{"formula": "bare Ru(0001) surface", "case": "reaction Ir(MeCp)(chd) → Ir(chd)* + MeCp* (Ir(MeCp)(chd) = (1,3-cyclohexadiene)(methylcyclopentadienyl)iridium), 1.01 nm² supercell", "xc": "r2SCAN+rVV10", "remark": "this method missed its lab check on barriers; a higher saddle may lie on the way; crowded by its periodic images", "transition-state energy relative to the separated reactants [eV]": -3.39}
{"formula": "bare W(110) surface", "case": "reaction [C4H9S]* + Hf(OiPr)4 → OiPr* + [C4H9S]Hf(OiPr)3 (Hf(OiPr)4 = tetraisopropoxohafnium) at a full inhibitor layer of butanethiol (bound by BuSH → C4H9S* + ½ H2; 6.1 per nm²), 1.48 nm² supercell", "xc": "r2SCAN+rVV10", "remark": "not checked against measurements; a surface atom is drawn up, over an unknown barrier; an inhibitor lifts off the surface, over an unknown barrier; from a constrained structure, not a true saddle", "transition-state energy relative to the separated reactants [eV]": 9.04, "activation barrier relative to the adsorbed state [eV]": 9.76}
{"formula": "amorphous HfO2 with 6.7 OH/nm²", "case": "reaction O-H* + Hf(OiPr)4 → O-Hf(OiPr)3* + iPrOH (Hf(OiPr)4 = tetraisopropoxohafnium) at a full inhibitor layer of aniline (bound by aniline + OH* → C6H6N* + H2O; 4.2 per nm²), less one molecule per cell,, A = 1.19 nm², P = 10 Pa", "xc": "transition-state theory on ωB97M-V//r2SCAN+rVV10", "remark": "not checked against measurements; crowded by its periodic images; from a constrained structure, not a true saddle; one patch of a glass that a learned potential made; the true top may be higher; with estimated vibrations", "log10 of the forward rate constant from the adsorbed state (s⁻¹) at 250 °C": -0.7}
{"formula": "bare TiN(100)", "case": "reaction [C6H5N]H* + MoO2(acac)2 → [C6H5N]MoO(OH)(acac)2* (MoO2(acac)2 = bis(acetylacetonato)dioxomolybdenum) at a full inhibitor layer of aniline (bound by aniline → C6H6N* + ½ H2; 4.5 per nm²), 1.78 nm² cell", "xc": "optB88-vdW//r2SCAN+rVV10", "remark": "not checked against measurements; from a constrained structure, not a true saddle; its electronic state is in doubt", "transition-state energy relative to the separated reactants [eV]": 4.26, "activation barrier relative to the adsorbed state [eV]": 5.12}
{"formula": "amorphous SiO2 with 4.1 OH/nm²", "case": "trimethylgallium adsorbed on a full inhibitor layer of (dimethylamino)trimethylsilane (bound by SiMe3(NMe2) + H* → SiC3H9* + C2H7N; 2.8 per nm²), 1.45 nm² supercell", "xc": "ωB97M-V//r2SCAN+rVV10", "remark": "not checked against measurements; one patch of a glass that a learned potential made; the slab has a lower form", "non-dissociative adsorption energy (negative if bound) [eV]": -0.62}
{"formula": "bare Cu(111)", "case": "reaction C2H5S2* → C2H5S* + S* at a full inhibitor layer of 1,2-ethanedithiol (bound by ethanedithiol → C2H5S2* + ½ H2; 6.1 per nm²), 1.48 nm² cell", "xc": "optB88-vdW//r2SCAN+rVV10", "remark": "r2SCAN+rVV10 missed its lab check on layers' densities and losses; the products may lie far above their lowest places", "reaction energy with products adsorbed [eV]": 0.57}